Calculated properties

amorphous HfO2 with a surface OH density of 6.7 nm⁻², C atom (bonded to O and 2 C; one of 2 alike) of intact adsorbed acetylacetone (enol), coverage 0.84 per nm² | r²SCAN ΔSCF on r²SCAN+rVV10 geometries (remark: not checked against measurements; one small patch, and a learned potential made the glass) | initial-state part of the C 1s shift (relative to C bonded to O and 2 C in gaseous Hacac, C-O 1.25 Å, C-C 1.43 to 1.50 Å): 0.78 eV
hydroxyl-covered hexagonal La2O3(0001) bearing 10.0 OH groups per square nanometer, C atom (bonded to N and 2 C) of intact adsorbed aniline, coverage 0.83 per nm² | r²SCAN ΔSCF on r²SCAN+rVV10 geometries (remark: not checked against measurements; one of several forms of this termination; the surface is metastable, as it has a lower form; a bond of the surface opens) | initial-state part of the C 1s shift (relative to C bonded to N and 2 C in gaseous aniline): 0.10 eV
bare Si0.5Ge0.5(100) in the p(2×2) buckled-dimer reconstruction, C atom (in C8H13Pt; bonded to H, 2 C and Pt) of reacted Pt(MeCp)Me3 (split into C8H13Pt (on Ge and Si) and CH3 (on Si)), coverage 0.82 per nm² | r²SCAN ΔSCF on r²SCAN+rVV10 geometries (remark: not checked against measurements; one random arrangement of the alloy; other products may be lower) | initial-state part of the C 1s shift (relative to C bonded to H, 2 C and Pt in gaseous Pt(MeCp)Me3, C-C 1.43 Å, C-Pt 2.33 Å): 0.98 eV
bare MgO(100), C atom (in C3H9Si; bonded to 3 H and Si; one of 3 alike) of the adsorbed product of the step SiMe3(NMe2) → SiMe3* + NMe2*, coverage 0.71 per nm² | r²SCAN ΔSCF on r²SCAN+rVV10 geometries (remark: not checked against measurements; the product may have lower forms) | initial-state contribution to the C 1s core-level shift relative to C bonded to 3 H and Si in gas-phase SiMe3(NMe2): -0.18 eV
SiO2 on 4H-SiC(0001) and (000-1), C atom (bonded to 1 H at 1.08 Å and 3 Si at 1.86 to 1.87 Å; bonded to the added H; 3.9 Å into the 4H-SiC from the interface at the Si face (0001) of 4H-SiC) at a Si vacancy with added 3 H (charge 0; spin moment 1 μB; 3.1 Å into the 4H-SiC from the interface at the Si face (0001) of 4H-SiC) in a stack | PBEsol ΔSCF on HSE06 geometries (remark: atoms' shifts narrowly missed their lab check; one small model of the interface) | initial-state term of the C 1s XPS chemical shift, measured from the mean peak position within the 4H-SiC of the defect-free model: -0.32 eV | core-hole screening component of the carbon 1s XPS shift from the mean peak position inside the 4H-SiC without the defect: 0.26 eV
uncovered (100) face of copper, C atom (in C5H5Mg; bonded to H, 2 C and Mg; one of 5 alike) of reacted MgCp2 (split into C5H5Mg (on Cu) and C5H5 (on Cu)), coverage 0.99 per nm² | r²SCAN ΔSCF on r²SCAN+rVV10 geometries (remark: not checked against measurements; other products may be lower) | initial-state part of the C 1s shift (relative to C bonded to H, 2 C and Mg in gaseous MgCp2, after adding the adsorbate-free surface's work function): 0.69 eV
bare CoSi2(111), ending in a Si-Co-Si trilayer, C atom (in a molecule with no bond to the surface; bonded to 2 H, C and Ga; one of 3 alike) of intact adsorbed GaEt3, coverage 0.91 per nm² | r²SCAN ΔSCF on r²SCAN+rVV10 geometries (remark: not checked against measurements; at best metastable, as a reacted form is lower) | initial-state part of the C 1s shift (relative to C bonded to 2 H, C and Ga in gaseous GaEt3, after adding the adsorbate-free surface's work function): 0.20 eV
surface-hydroxylated bixbyite-structured In2O3(111) bearing 3.4 bridge-bonded OH per nm², C atom (in CHO2; bonded to H and 2 O) of the adsorbed product of the step OH* + HCOOH → O2CH* + H2O, coverage 0.56 per nm² | r²SCAN ΔSCF on r²SCAN+rVV10 geometries (remark: not checked against measurements; the product may have lower forms) | initial-state part of the C 1s BE shift, referenced to C bonded to H and 2 O in gaseous HCOOH: -0.67 eV
α-Al2O3 [R-3c], pair made of C replacing Al and Ca replacing Al, charge -2, atom: C with 2 O at 1.32 to 1.40 Å, 1 Al at 2.25 Å and 1 Ca at 2.79 Å, part of the defect | r²SCAN ΔSCF (remark: such values missed their lab check) | initial-state contribution to the C 1s core-level shift relative to substitutional C on the Al site in charge state +1: -4.76 eV